DFT results

non-crystalline InGaZnO4, O atom (bonded to 1 In and 2 Ga; 2.32 Å from the defect) at interstitial H (charge +1; as a hydroxyl; nearest metals Ga at 2.4 Å, Zn at 2.5 Å, Zn at 2.7 Å, Zn at 2.8 Å and Ga at 3.0 Å) | HSE06 on r²SCAN geometries (remark: such values missed their lab check; a learned potential made the glass) | C_Q(¹⁷O) 5.58 MHz